1. InGaZnO4 (amorphous, low density, 5.24 g/cm³), O atom (bonded to 1 In and 2 Ga; 3.75 Å from the defect) at an O vacancy (charge +2; the missing O was bonded to 1 In and 2 Ga; nearest metals Ga at 1.9 Å, Ga at 2.0 Å, In at 2.6 Å, In at 3.0 Å and Zn at 3.5 Å): HSE06 on r²SCAN geometries (remark: such values missed their lab check; a learned potential made the glass) quadrupole coupling C_Q of ¹⁷O 5.68 MHz